Calculations on Ti2IrCu (Fm-3m) with DFT-r2SCAN yield a DOS at the Fermi level of 0.95 per eV per atom.
Calculations on Y$_2$Pd$_5$Ge$_2$ (No. 123) with DFT-r2SCAN yield a DOS at the Fermi level of 0.32 per eV per atom.